Simulation summary

Within AM05, In2GaAs3(100) surface (Imm2) (8.4 Å slab) is found to have a VBM depth below vacuum of 4.81 eV.

Within HSEsol, Mg6S5Se (P3m1) is found to have a calculated max. energy gap near E_F of 3.804 eV and a calculated HOMO-LUMO gap of 3.804 eV.

ordered Cd0.2Hg0.8S0.2Te0.8 (Cm) was studied in GGA-PBEsol, where its enthalpy of formation equals -0.18 eV/atom.

Within PET-OMat-S (machine-learned potential), a neutral vacant S site (next to 3 Al and 1 In) in CuInAl4S8 (R3m) (relative to the pure elements, supercell of 28 atoms) is found to have a defect formation energy of 2.77 eV.

ScAuGe(110) surface (F-43m) (6.7 Å slab) was studied in PET-OMat-S (machine-learned potential), where its surface energy equals 1.27 J/m^2.

The (111) surface of IrSi2 (Fm-3m) (6.6 Å film) was studied in DFT-LDA, where its E_vac − E_F equals 5.19 eV.

Within HSE, an atomically thin sheet of ordered Bi2Te2.5S0.5 (remark: doubtful) is found to have an EA of 4.35 eV.

Within HSEsol, a substitutional W impurity at the Mo site in MoSe2 (P63/mmc) (-3% (0001) epitaxial strain, dopant fraction 1/8) is found to have a calculated max. energy gap near E_F of 1.355 eV and a calculated HOMO-LUMO gap of 1.355 eV. Measurements on undoped MoSe2 (2H, P63/mmc) find a band gap of 1.1 eV (indirect).

Ti(001) surface (Fm-3m) (18.3 Å slab) was studied in revPBE, where its surface energy equals 1.52 J/m^2. When Ti (phase not stated) is measured, the mean surface energy is 1.7 J/m² (high temperature, printed temperature unit doubtful).

Within MACE-MPA-0 (machine-learned potential), a neutral Pt-on-Ti antisite in ZrTiPt2Sn2 (R3m) (24-atom cell, from the pure elements) is found to have a defect formation energy of 2.15 eV.

A (010)-oriented slab of ZrO2 (thickness ~8 Å, Sn replacing the outermost Zr atoms) was studied in GGA-PBE, where its calculated minimum vertical band gap equals 1.773 eV.

A substitutional Sb impurity at the Se site (next to 1 Mo and 2 Re) in ReMoS2Se2 (C2/m) (12.5% Sb-doped) was studied in PBE+D3(BJ), where its cell length a equals 25.68 Å, its unit cell dimension b equals 3.179 Å, its c equals 5.527 Å, its average distance from the impurity site to the 3 nearest atoms equals 2.765 Å and its relative change in volume per atom equals 1.221 %.

TaVO5(010) surface (P21/m) (3.7 Å slab) was studied in r²SCAN, where its VBM depth below vacuum equals 7.20 eV.

Within PET-OMat-S (machine-learned potential), a neutral Ge vacancy in GeSe (Pnma) (under +2% of biaxial strain in the (100) plane, 32-atom cell, Se-rich) (remark: doubtful: it includes the strain energy of another functional's geometry) is found to have a defect formation energy of 0.85 eV.

A substitutional C impurity at the N site (next to 4 Sc and 2 Y) in YSc3AlN5 (Cm) (sublattice concentration 1/15) was studied in GGA-PBEsol, where its ΔE_sub equals 4.25 eV.

Within GGA-PBEsol, Cs4SnTe2S2 (Cmm2) is found to have an enthalpy of formation of -0.89 eV/atom.

A neutral Ge antisite on the Si site in MoGeSi (I4mm) (27-site supercell) was studied in GGA-PBEsol, where its mean density of states in a window of roughly ±0.4 eV centred on E_F equals 0.183 states/eV per atom.

SnSi2CGe2 (I-4m2) was studied in PET-OMAD-S (machine-learned potential), where its C44 equals 42.63 GPa, its ν_H equals 0.345, its hardness (Vickers, empirical estimate) equals 4.706 GPa, its longitudinal sound velocity v_l (polycrystalline) equals 5.190 km s⁻¹, its transverse wave speed c_T in a polycrystalline solid equals 2.525 km s⁻¹ and its Debye temperature derived from elastic moduli equals 317.6 K.

Within GGA-PBE, a neutral vacant Si site (site 8 of 10) in SnGeSi10 (Cm) (relative to the pure elements, supercell of 36 atoms) (remark: doubtful: it includes the strain energy of another functional's geometry) is found to have a defect formation energy of 3.23 eV.

Within GGA-PBE, MoSi2-type AlAu2(001) surface (I4/mmm) (17.5 Å slab) is found to have an E_vac − E_F of 4.85 eV.

A neutral Y-on-Sc antisite in YScIn2N4 (R-3m) (32-atom cell, from the pure elements) was studied in PET-OMAD-S (machine-learned potential), where its defect formation energy equals 0.22 eV.

A neutral Se interstitial in rock-salt PbSe (Fm-3m) (32-site supercell) was studied in r²SCAN+rVV10, where its calculated max. energy gap near E_F equals 0.369 eV and its calculated HOMO-LUMO gap equals 0.369 eV. When undoped PbSe (rocksalt, Fm-3m) is measured, the band gap is 0.26 eV (direct).

A (100)-oriented slab of Fe2Ni3 (film thickness ~7 Å, {211}-oriented with respect to the parent cubic axes, Pt in place of the outermost Ni) was studied in GGA-PBEsol, where its magnetic moment per atom equals 1.49 Bohr magnetons per atom.

Within SCAN, ordered In0.8Ga0.2As(100) surface (Imm2) (4.3 Å slab) (remark: doubtful: it includes the strain energy of another functional's geometry) is found to have a surface energy of 0.47 J/m^2.

An atomically thin sheet of Li3AuH4O4 (Cm) (number of layers: 1) was studied in DFT-LDA (remark: doubtful), where its VBM depth below vacuum equals 4.07 eV.

Within HSE, InBNP(11-20) surface (R3m) (6.8 Å slab) is found to have a calculated E_g of 1.24 eV.

FeMn (Pm-3m) was studied in MS2, where its ⟨v_F⟩ equals 2.506 10⁵ m/s, its near-E_F spin polarization equals -43.66 % and its max. atomic spin moment m_s equals 3.122 μ_B.

The (010) surface of RuIr5 (C2/m) (12.1 Å film) was studied in r²SCAN (remark: doubtful: it includes the strain energy of another functional's geometry), where its surface energy equals 3.21 J/m^2.

RuNiGe2(010) surface (Pmc21) (18.5 Å slab) was studied in GGA-PBEsol, where its mean nearest-neighbor separation equals 2.375 Å, its film thickness (nucleus to nucleus) equals 17.43 Å and its minimum nearest-neighbour distance equals 2.338 Å.

Within TPSS, a neutral Se antisite on the As site (3-fold site) in As2Se3 (C2/m) (30-site supercell) is found to have a calculated HOMO-LUMO gap of 0.000 eV.

Within r²SCAN, a substitutional Ag impurity at the Au site in AuInSn2 (P4mm) (25% Ag-doped) (remark: doubtful) is found to have a mean density of states in a window of roughly ±0.4 eV centred on E_F of 0.398 states/eV per atom.

Within vdW-DF-cx, beta-Y2Si2O7(110) surface (C2/m) (10.8 Å slab) is found to have a VBM depth below vacuum of 6.20 eV.